At the PBEsol level, MoTa2O6 in P42/mnm shows a volume of 11.5 Å³/atom.
At the PET-OMAD-S (machine-learned potential) level, a (010)-oriented surface of Hg3SeTe2 in Imm2 (film thickness 6.8 Å) shows a surface energy of 0.17 J/m2.
According to WC, neutral Te on the S site in Zn4SSeTe2 in I-4 (32-atom cell, chemical potentials of the pure elements) (remark: doubtful: it includes the strain energy of another functional's geometry) has a formation energy of 1.25 eV.
According to PBEsol, a (001)-oriented surface of Pb2RuSrO6 in P21/c (film thickness 4.1 Å) has an ionization potential of 4.18 eV.
According to HSE12s, Pb6CdZnZr10 in P-31m (remark: doubtful: it includes the strain energy of another functional's geometry) has an energy of mixing from Zr5CdPb3 and Zr5ZnPb3 in the P63/mcm structure of 3.575 meV/atom.
According to r2SCAN+rVV10, Ge replacing Ga (site 2 of 8) in Ga8Se5S3 in P3m1 (1 in every 24 substituted) (remark: doubtful) has a net spin moment of the cell of 0.250 μB and a largest spin moment on one atom of 0.046 μB.
At the LDA level, SnAlTi6C2 in Fm-3m shows a volume of 14.1 Å³/atom.
At the HSE06 level, Zn substituting for Ge (next to 4 Ni, 4 Pd and 1 Ti) in TiPdNi2Ge2 in P4mm (1 in 8) shows a density of states within about 0.4 eV of the Fermi level of 0.386 states/eV per atom, a spin polarisation near the Fermi level of -1.01 %, a net spin moment of the cell of 6.947 μB and a largest spin moment on one atom of 0.667 μB.
According to PBEsol, a neutral Zr vacancy (next to 3 Ni, 6 Si and 5 Zr) in NiZr4Si4 in C2/m (27-atom supercell) (remark: doubtful: the average over energy may be far from the value at the Fermi level itself, and can even change the other way) has a density of states within about 0.4 eV of the Fermi level of 0.490 states/eV per atom.
At the PBEsol level, a neutral Hf vacancy (site 1 of 4) in NbHf4CN4 in R3m (30-atom cell, chemical potentials of the pure elements) (remark: doubtful: it relaxed to a cell whose proportions differ from the given one's by over 8%) shows a formation energy of 2.68 eV.
At the PBEsol level, FeMn5Ni6 in C2/m (remark: doubtful) shows a theoretical band gap of 0.00 eV.
At the HSE06 level, a (100)-oriented surface of Zn4Pd2Y in P42/mnm (film thickness 3.7 Å) (remark: doubtful: it includes the strain energy of another functional's geometry) shows a surface energy of 1.35 J/m2.
According to BEEF-vdW, neutral interstitial Sc in PtSc6Te2 in P31m (27-atom supercell) has a density of states within about 0.4 eV of the Fermi level of 1.024 states/eV per atom.
At the r2SCAN level, As substituting for Se (site 2 of 3) in MgCd7Se6Te2 in C2 (1 in 18) shows a substitution energy of 2.43 eV.
At the r2SCAN+rVV10+SOC level, Sb replacing Sn (next to 4 Hf, 4 Nb and 1 Zr) in Sn2Nb2ZrHf in I4mm (1 in every 10 substituted) (remark: doubtful: it includes the strain energy of another functional's geometry) shows a substitution energy of -0.56 eV.
At the PBEsol level, Si replacing Al (site 2 of 5) in Al5Ga3As8 in Pm (1 in every 10 substituted) shows a theoretical widest gap near the Fermi level of 1.011 eV and a theoretical gap between filled and empty levels of 0.000 eV.
At the r2SCAN level, BiSc3SeS5 in P21/m shows a volume of 21.6 Å³/atom.
According to r2SCAN, Ge substituting for Al (next to 7 Al, 3 Ir and 1 V) in VIr2Al8 in Immm (1 in 32) has a density of states within about 0.4 eV of the Fermi level of 0.173 states/eV per atom.
According to PBEsol, a neutral Sb vacancy in AuBi2Sb in R-3m (28-atom cell) has a density of states within about 0.4 eV of the Fermi level of 0.477 states/eV per atom.
At the PET-OMat-S (machine-learned potential) level, the (101) surface of Cr2Fe5 in I4/mmm (8.4 Å film) shows a surface energy of 2.85 J/m2.
At the rVV10 level, HfNAt in Pmmn shows a lowest optical phonon at the zone centre (negative if imaginary) of 32.68 cm⁻¹.
According to PET-MAD-S 1.6 (machine-learned potential), PdBaAs in P-6m2 has a volume of 26.2 Å³/atom.
At the PBEsol level, a neutral Sr vacancy (8-fold site) in IrSr3O6 in P21/c (40-atom supercell) (remark: not the ground state; doubtful) shows a theoretical gap between filled and empty levels of 0.000 eV.
According to rVV10, a neutral Ni vacancy in NiCuAl4 in P-3m1 (24-atom cell) has a density of states within about 0.4 eV of the Fermi level of 0.390 states/eV per atom.